Calculated properties

La3AsO6 (#36) / r2SCAN / formation energy from the elements -3.13 eV atom⁻¹
CaMg6O(AsO4)4 (#166) / r2SCAN / formation energy from the elements -2.20 eV atom⁻¹